Q: What does r2SCAN give for an O atom (bonded to 3 In; 3.88 Å from the defect) at an O vacancy holding two H (charge +2; as one H on metal and a hydroxyl; the missing O was bonded to 2 In, 1 Ga and 1 Zn; nearest metals In at 1.6 Å, Ga at 2.4 Å, In at 2.5 Å, Zn at 2.8 Å and In at 3.7 Å) in amorphous In-Ga-Zn-O (In:Ga:Zn = 4:1:1) (remark: such values missed their lab check; a learned potential made the glass)?
A: The ¹⁷O NMR quadrupolar coupling parameter C_Q is 3.98 MHz and the asymmetry η_Q of the quadrupole coupling tensor is 0.56.

Q: What does LAK ΔSCF on r2SCAN geometries give for an O atom (neighbours Ga at 1.98 Å (which has 5 O), In at 2.13 Å (5 O), Ga at 2.14 Å (6 O), In at 2.22 Å (6 O)) in amorphous In-Ga-O with In:Ga = 1:2 (quenched, defect-free, sample ID 2) (remark: not checked against measurements; a learned potential made the glass)?
A: The O 1s XPS binding energy shift vs. the mean over O atoms in the defect-free film is -0.01 eV.

Task: estimate the ωB97M-V//ωB97X-D3(BJ) result for O⁻ production by DEA to gas-phase MoOClI with MoClI as the neutral fragment (remark: not checked against measurements; unsure, as CCSD(T) disagrees).
Answer: thermochemical threshold E_th(0 K) 5.01 eV

Q: What does r2SCAN give for S at the Σ3 (111)[1-10] symmetric tilt grain boundary in fcc Ir (most stable site, one solute atom per 0.77 nm²)?
A: The shortest S-Ir distance from the solute is 2.34 Å, the Q_Bader(S solute) is -0.19 e and the S solute Voronoi volume is 14.2 Å3.

Q: What does rev-vdW-DF2 give for the reaction AlH(CH3)I* → Al(CH3)I* + H* on Al-terminated γ-TiAl(110) (remark: this method puts whole depositions too far uphill)?
A: The ΔE_rxn (species adsorbed separately) is -0.50 eV.

Q: What does r2SCAN+rVV10 on rev-vdW-DF2 geometries give for isolated Ag atom on a suspended pristine 1H-TaS2 monolayer (remark: this method missed its lab check; noisy, as this method makes the sheet falsely magnetic)?
A: The adsorption energy at the most stable site, relative to the isolated atom (positive = bound) is 2.07 eV and the energy at the top of the pass-through barrier, relative to the atom far from the sheet is 2.43 eV.

Task: estimate the r2SCAN+rVV10//rev-vdW-DF2 result for the reaction Ru(tmm)* + O* → Ru(CH2C(CH)CH2)* + OH* on Ru(0001) (tmm: trimethylenemethane) (remark: the same calculation in rev-vdW-DF2 missed its lab check).
Answer: E_TS − E_IS, with the reactants adsorbed separately as the initial state 1.66 eV

Q: What does BEEF-vdW on rev-vdW-DF2 geometries give for an ordered monolayer of the alcohol C4H10O (R-OH → RO* + H*, R = butyl, H* on a surface anion) on bare (0001)-oriented α-Al2O3 substrate (areal density 5.11 nm⁻², 1-molecule supercell) (remark: this kind of calculation missed its lab check; such changes were mostly too negative)?
A: The coating-induced work function change Δφ from the vacuum level shift under flat-band conditions is 1.44 eV.

Task: estimate the HSE06 result for wurtzite Ga0.75Sc0.25N containing 4.17 at.% indium relative to total cations (cell and ions relaxed to zero stress, single Ga34Sc12In2N48 SQS cell) (remark: this method missed its lab check).
Answer: computed E_g (counting any defect levels) 3.45 eV

Task: estimate the B3LYP-D4/C-PCM result for the first transition state for H3PO4-assisted hydrolysis of the Si–Ge bond in Si(GeH3)(OH)2-GeH3 (SiGe cluster model) in aqueous solution (3 further explicit waters, etchant at 1 mol/L, associative path; at this point: Si-O forms).
Answer: Si–Ge distance to the leaving group 2.469 Å, imaginary frequency magnitude 50 1/cm, r(Si–O, forming) 2.149 Å and forming bond–leaving group bond angle 178 degrees

Q: What does r2SCAN+rVV10//rev-vdW-DF2 give for the reaction SiI3OH* → SiI2OH* + I* on Mo/Si-terminated tetragonal MoSi2(110) (remark: not checked against measurements)?
A: The ΔE_rxn (species adsorbed separately) is -0.80 eV.

Task: estimate the HSE06 on r2SCAN+rVV10 geometries result for layered hexagonal (held flat) AlN with Dy on 8.33% of the cation sites (stress-free, one quasi-random Al44Dy4N48 cell) (remark: this method missed its lab check; 4f levels left out).
Answer: computed E_g (counting any defect levels) 4.02 eV